[HSE06] interstitial H near the interfaces of the ZrO2/SiO2/Si(001) structure, 2.1 Å on the SiO2 side of interface 2, the first interface of SiO2 with ZrO2, bonds to 1 O (q = +1), to 1 Zr (q = -1) (remark: one site in one model; this method missed its lab check): E(+1/-1) − EV, with EV of Si = 0.52 eV, distance of the (+1/-1) trap level below EC of Si = 0.60 eV, (+1/-1) charge transition level above the VBM of amorphous SiO2 = 4.16 eV, separation between the amorphous SiO2 conduction-band edge and the +1/-1 trap level, EC − Et = 3.32 eV, (+1/-1) charge transition level above the VBM of amorphous ZrO2 = 3.61 eV, separation between the amorphous ZrO2 conduction-band edge and the +1/-1 trap level, EC − Et = 1.45 eV
[TASK] nitrogen substituting for silicon with added hydrogen close to the interface between HfO2 and Si(001), 1.8 Å deep in Si, interface 1, top HfO2/Si(001) interface (remark: one site in one model; one charge is only metastable; includes a wider rearrangement of the stack; its depth differs with its charge; the same calculation in HSE06 missed its lab check): E(0/-2) − EV, with EV of Si = 1.06 eV
[rev-vdW-DF2 with HSE06 band edges] sphalerite-type CdTe, germanium replacing cadmium (Ge_Cd), using elemental reference phases for the atomic chemical potentials (remark: not checked against measurements): ΔHf (EF = E_VBM + Eg/2) = 1.35 eV, stable charge state q at midgap EF = 0.00 e
[LDA] t-ZrO2:Ga (P42/nmc) with 6.25% Ga on the cation sublattice and 1.56% charge-compensating V_O on the O sublattice, in-plane lattice fixed to the polar phase's (111) plane at -1% biaxial strain, most stable orientation of this phase, one Zr30Ga2O63 special quasirandom structure (remark: the same calculation in r2SCAN+rVV10 missed its lab check; the polar phase is strongly distorted): total energy difference with respect to the Pca2_1 ferroelectric film = -25.7 meV per formula unit
[DD-PBE0] a-In-Ga-Zn-O (In:Ga:Zn = 3:1:1) containing an H_i defect, model 8 (168 atoms/cell), Fermi level at EC, reservoir ½H2 (remark: a learned potential made the glass; the activation energy is too high, to judge by measurements): sum of the lowest formation energy and the long-range migration barrier, charge +1 = 0.25 eV
[r²SCAN with half a core hole] amorphous Ga-Zn oxide (Ga:Zn = 1:5), O atom (neighbours Ga at 1.85 Å (which has 4 O), Zn at 1.93 Å (4 O), Zn at 1.96 Å (4 O); 3.1 Å from the defect) at an O vacancy (charge 0; the missing O was bonded to 4 Zn; nearest metals Zn at 1.6 Å, Zn at 1.7 Å, Zn at 1.9 Å, Zn at 2.4 Å and Zn at 3.1 Å), 1 eV broadening, energy scale calibrated to ZnO's measured peak (remark: not checked against measurements; a learned potential made the glass): maximum cross-section σ_max of the 1st of 3 O K-edge absorption peaks = 1.06 Mb, O K-edge XAS intensity at the top of peak 2 of 3 (as a cross section) = 1.25 Mb, photoabsorption cross-section σ at the 3rd of 3 O K-edge peaks = 0.48 Mb
[r2SCAN] amorphous In-Ga-Zn-O (In:Ga:Zn = 5:1:6), O atom (bonded to 3 In and 1 Zn; 3.69 Å from the defect) at two interstitial H from a split H2 (charge 0; as one H on metal and a hydroxyl; the metals nearest to either H are Zn at 1.7 Å, Zn at 1.8 Å, In at 2.7 Å, Zn at 2.7 Å and Zn at 2.7 Å) (remark: such values missed their lab check; a learned potential made the glass): ¹⁷O QCC (C_Q) = 3.10 MHz, EFG asymmetry parameter η = 0.72
[PBEsol] wurtzite-structure GaN containing 8.33 at.% strontium and 8.33 at.% zirconium relative to total cations, fully relaxed Ga40Sr4Zr4N48 supercell, one special quasi-random structure (remark: not checked against measurements): c-axis longitudinal speed of sound under open-circuit conditions = 6.95 km/s
[LAK on r²SCAN geometries] amorphous indium gallium oxide with an atomic In:Ga ratio of 1:5, O atom (bonded to 3 Ga at 1.89 to 1.95 Å), quenched structure 5, no defects (remark: such values missed their lab check; a learned potential made the glass): ¹⁷O QCC (C_Q) = 6.02 MHz
[r2SCAN] intact Si–Si bond near the interface between SiO2 and relaxed Si0.5Ge0.5(001), 0.7 Å into the Si0.5Ge0.5 from interface 2, total charge +1, reaction: Si-H-Si → Si-Si + H on a nearby anion (remark: one path at one site in one model; not checked against measurements): forward barrier height = 1.86 eV
[RPBE//rev-vdW-DF2] Langmuir–Hinshelwood step Co(tmeda)Cl2* + B* → Co(tmeda)Cl* + BCl* on Co(0001), tmeda: tetramethylethylenediamine (remark: a bond is so stretched that an adsorbate may be little more than its pieces; the path may not begin at the reactant's pose; only an estimate, as no saddle converged; further bonds break past the saddle): activation barrier with respect to the separately adsorbed reactants = 0.92 eV
[rev-vdW-DF2] Si3H8 adsorbed on Si-terminated MnP-type RhSi(011) (axes b < a < c) precovered with 10.1 F per nm², 1.58 nm² cell (remark: the surface itself rearranges; the layer rearranges into a lower form than its reference; the layer has a lower arrangement that the search missed; may include a further rebuilding of the surface): q_Bader(ads) = 0.31 e, change in work function due to adsorption = -0.64 eV, maximum harmonic vibrational wavenumber of the adsorbate = 2243 cm^-1
[transition-state theory with Eckart tunneling on r²SCAN-D4//ωB97X-D3(BJ)] vapor-phase ligand metathesis of SiH3I with BH3 giving SiH4 and BH2I (remark: not checked against measurements): log10 of the bimolecular rate constant in cm³/(molecule·s) at 100 °C (high-pressure limit) = -17.2, log10 of the bimolecular rate constant in cm³/(molecule·s) at 200 °C (high-pressure limit) = -16.2, log10 of the bimolecular rate constant in cm³/(molecule·s) at 300 °C (high-pressure limit) = -15.6, log10 of the bimolecular rate constant in cm³/(molecule·s) at 400 °C (high-pressure limit) = -15.1
[r²SCAN+rVV10] O-terminated RuO2(100) / ZrO2 (001) (monoclinic, space group P21/c) / O-terminated RuO2(100) capacitor with shorted electrodes, 8 cation planes thick, clamped to the polar phase's lattice, twofold axis a along the polar phase's long axis, rutile RuO2 strained to fit the film, abrupt single-domain model, at the wider of its two interfaces (remark: not checked against measurements; an electrode reconstructed; the film reconstructed here): density of atomic contacts across the interface between film-side Zr and electrode-side Ru = 13.8 per nm², minimum d(Zr–Ru) across the interface (film Zr, electrode Ru) = 2.79 angstrom, mean interfacial bond length between film Zr and electrode Ru = 3.34 angstrom
[PBE0-D3(BJ)//ωB97X-D3(BJ)] the gas-phase ligand exchange WH2Br3 + AlH3 → WH3Br2 + AlH2Br (remark: not checked against measurements; strong spin-orbit coupling is left out): reaction enthalpy ΔHr (298 K) = -43.1 kJ mol⁻¹
[r2SCAN] amorphous In-Ga-Zn-O (In:Ga:Zn = 3:1:2), In atom (bonded to 6 O; 2.78 Å from the defect) at an O vacancy holding two H (charge +2; as one H on metal and a hydroxyl; the missing O was bonded to 4 In; nearest metals In at 2.1 Å, In at 2.3 Å, In at 2.3 Å, In at 2.6 Å and Ga at 3.5 Å) (remark: such values missed their lab check, which had only other elements; a learned potential made the glass): quadrupole coupling constant C_Q of ¹¹⁵In = -348 MHz, EFG asymmetry parameter η = 0.47